First-principles data

We ran GGA-PBEsol on F₆SrV [Fm-3m] and found that its heat of formation is -3.3 eV atom⁻¹.
We ran HSE06 on Hg4MgSe2Te3 [R3m] (remark: doubtful: it includes the strain energy of another functional's geometry) and found that its heat of formation is -0.5 eV atom⁻¹.
When ordered Cs₁.₅Rb₀.₅Se [Fmmm] is calculated with LDA (remark: doubtful: it includes the strain energy of another functional's geometry), the heat of formation is -1.1 eV atom⁻¹.
When Pd₂Si [P-62m] is calculated with SevenNet-0 (machine-learned potential), the heat of formation is -0.7 eV atom⁻¹. In experiments on it, the formation enthalpy is -240.2 kJ/mol.